CH3OH* → CH3* + OH* step on acac-precovered Ir(211) (1.6 acac nm⁻²), 1.82 nm² cell, acac: acetylacetonate by rev-vdW-DF2 (remark: the layer has a lower arrangement that the search missed; the barrier may be too high, as the path starts above the reactants' lowest state; the search may have missed a lower arrangement of the layer) → stretched C-O bond length in the TS geometry (bond breaking) 1.85 Å, absolute value of the transition-state imaginary frequency, frozen slab 591 cm^-1, net Bader charge on the adsorbate in the activated complex -0.09 e, E_ZPE(TS) − E_ZPE(IS) -0.14 eV
CO* → C* + O* on CO-precovered Rh(211) (9.4 CO/nm²), 1.07 nm² of surface per periodic cell by rev-vdW-DF2 (remark: the barrier may be too high, as the path starts above the reactants' lowest state) → stretched C-O bond length in the TS geometry (bond breaking) 1.91 Å, absolute value of the transition-state imaginary frequency, frozen slab 487 cm^-1, net Bader charge on the adsorbate in the activated complex -0.98 e, E_ZPE(TS) − E_ZPE(IS) -0.06 eV
dissociation of adsorbed HCOOH to adsorbed HCO and OH on the Ru(0001) surface with CH3 preadsorbed at a coverage of 5.9 nm⁻², 1.02 nm² of surface per periodic cell by rev-vdW-DF2 → stretched C-O bond length in the TS geometry (bond breaking) 1.98 Å, absolute value of the transition-state imaginary frequency, frozen slab 253 cm^-1, net Bader charge on the adsorbate in the activated complex -0.81 e, E_ZPE(TS) − E_ZPE(IS) -0.04 eV